Computed values

Mg$_{2}$Pt$_{9}$Ge (P4/mmm, tetragonal) was studied in DFT-r2SCAN, where its 5d orbital population per Pt atom (occupied states) equals 9.0, its platinum 5d band centre (filled states only, Fermi level at zero) equals -3.38 eV, its 4s orbital population per Ge atom (occupied states) equals 1.6, its germanium 4s band centre (filled states only, Fermi level at zero) equals -8.52 eV, its 4p orbital population per Ge atom (occupied states) equals 2.6 and its germanium 4p band centre (filled states only, Fermi level at zero) equals -5.33 eV.
MnCr$_{2}$GeS$_{6}$ (R3, rhombohedral) was studied in DFT-r2SCAN, where its E$_{hull}$ equals 118 meV per atom, its cohesive energy E$_{c}$ equals 3.96 eV per atom and its mass density equals 3.97 g/cc.
CeAuBi$_{2}$ (P4/nmm, tetragonal) was studied in r²SCAN+rVV10, where its modulus of rigidity (G) equals 26.8 GPa, its E equals 70.7 GPa, its Poisson's ratio (μ) equals 0.32, its mass density equals 11.7 g/cc, its inverse volume compressibility equals 64.8 GPa and its universal elastic anisotropy index equals 0.58.
Within DFT-r2SCAN, RhPtSb$_{4}$ (P2$_{1}$/c, monoclinic) is found to have a formation energy per atom of -0.46 eV per atom.